DFT results

Task: estimate the DFT (r2SCAN) result for Na2CaSnS4 (I-42m).
Answer: mean atomic volume 22.4 Å³ per atom

Q: What does r2SCAN+rVV10 give for sodium mercury arsenide (NaHgAs) (P6<sub>3</sub>/mmc)?
A: The mean atomic volume is 24.1 Å³ per atom.

Task: estimate the the RPA on formation and cohesion (on PBEsol's orbitals) result for ordered chalcopyrite zinc tin phosphide.
Answer: RPA atomization energy per atom 2.99 eV/atom

Task: estimate the DFT (r2SCAN) result for ordered In<sub>0.2</sub>Al<sub>0.8</sub>Sb (I-4).
Answer: D<sub>calc</sub> 4.53 g/cc and cohesive energy 3.21 eV/atom

Q: What does DFT (r2SCAN) give for Na<sub>5</sub>LiBi<sub>3</sub> intermetallic (C2)?
A: The mean atomic volume is 28.0 Å³ per atom.

Q: What does r2SCAN+U give for aluminum molybdenum oxide (AlMoO<sub>4</sub>) (P-42<sub>1</sub>m)?
A: The mean atomic volume is 10.1 Å³ per atom.

Q: What does r2SCAN+U give for Sr<sub>4</sub>Fe<sub>2</sub>O<sub>6</sub>(CO<sub>3</sub>) (Fmm2)?
A: The net magnetic moment μ is 0.00 μB/atom.

Q: What does r2SCAN+rVV10 give for lithium dysprosium selenide (LiDySe<sub>2</sub>) (R-3m)?
A: The enthalpy of formation is -1.96 eV/atom.